When Hf3CN2 in P6322 (+0.8% biaxial strain in the (0001) plane) is calculated with TPSS, the theoretical band-gap energy is 0.00 eV.
When a sheet of MoTe2 (+0.5% biaxial strain in its plane) is calculated with MACE-MPA-0 (machine-learned potential) (remark: without LO-TO splitting), the highest optical phonon frequency at Γ is 268 cm⁻¹.
When GeBi3SbS7 in #156 is calculated with rVV10, the average volume per atom is 25.5 Å³ per atom.
We ran PBE on TaW2 in #139 and found that its density of states N(E) averaged over approximately EF ± 0.2 eV is 0.408 states/eV per atom and its average electron speed at the Fermi level is 7.367 10⁵ m/s.
When Cd2HgSe3 in #44 is calculated with PBE, the theoretical band-gap energy is 0.00 eV.
When NaLiTaNbO6 in #146 (+2.4% uniaxial deformation along [0001]) is calculated with PBE, the average volume per atom is 12.8 Å³ per atom.
We ran LDA on Au3Sn in #187 and found that its formation energy from the elements is 0.07 eV per atom.
We ran LAK on L10 MnPd in P4/mmm (remark: doubtful: the run may have ended in a false, metastable or unconverged electronic or spin state) and found that its density of states N(E) averaged over approximately EF ± 0.4 eV is 0.323 states/eV per atom.
We ran PBE on a sheet of SnS2 (+1.6% uniaxial strain along a shortest lattice vector) and found that its energy difference ΔE with respect to the unstrained lattice is 1.753 meV per atom and its 2D uniaxial stress σ (positive in tension) is 0.959 N/m.
We ran r2SCAN on chalcopyrite zinc tin phosphide and found that its formation energy from the elements is -0.27 eV per atom. Experimentally, it has a formation enthalpy of -86.6 kJ/mol.
We ran r2SCAN on Cr7CdO12 in #204 and found that its maximum spin magnetic moment on a single atom is 3.030 Bohr magnetons.
We ran LDA on Chevrel phase Mo6CaS8 (remark: doubtful) and found that its density of states N(E) averaged over approximately EF ± 0.4 eV is 0.441 states/eV per atom.
We ran LDA on SnMoO5 in #11 (ε_biax = +0.8% in the (001) plane) (remark: doubtful: the k-points may have missed a band edge, or a crossing of bands) and found that its electron band mass is 2.88 mₑ.
We ran PBEsol on TaWCo6 in P-6m2 (-2% uniaxial strain along [0001]) and found that its theoretical band-gap energy is 0.00 eV.
When Sn2CGe in #31 (at 1 gigapascals) is calculated with PBEsol, the first-shell Ge bond distance (max.) is 2.620 Å and the volumetric change is -1.246 %.
We ran AM05 on grattarolaite (Fe3PO7) in R3m (remark: not the ground state) and found that its magnetic moment is 1.36 μB per atom.
We ran LDA on Fe2Au3Ni3 in #115 and found that its density of states N(E) averaged over approximately EF ± 0.2 eV is 1.329 states/eV per atom, its spin polarisation in the vicinity of the Fermi level is -75.71 % and its maximum spin magnetic moment on a single atom is 2.928 Bohr magnetons.
We ran PBE on CaPd5 in P6/mmm (-0.8% biaxial strain in the (0001) plane) and found that its density of states N(E) averaged over approximately EF ± 0.2 eV is 0.926 states/eV per atom, its energy difference ΔE with respect to the unstrained lattice is 1.506 meV per atom and its mean in-plane normal stress in the tension-positive convention is -1.645 GPa.
When TaRhCo2 in #123 is calculated with PBE, the wavenumber of the lowest-lying optical phonon at the Brillouin zone centre (negative if imaginary) is 131.6 cm⁻¹.
We ran MACE-MPA-0 (machine-learned potential) on TiPtSiP in #129 and found that its wavenumber of the lowest-lying optical phonon at the Brillouin zone centre (negative if imaginary) is -80.91 cm⁻¹.
We ran r2SCAN on BeFe5O8 in #216 and found that its maximum spin magnetic moment on a single atom is 3.980 Bohr magnetons.
When Nb4CN3 in #187 is calculated with LDA, the density of states N(E) averaged over approximately EF ± 0.4 eV is 0.402 states/eV per atom.
When SnGe in #119 is calculated with MACE-MPA-0 (machine-learned potential), the average volume per atom is 23.7 Å³ per atom.
We ran PET-OMat-S+D3(BJ) (machine-learned potential) on BiNbCl8 in C2/m and found that its arithmetic mean of the Voigt and Reuss shear moduli is 5.95 GPa and its E_Hill is 15.24 GPa.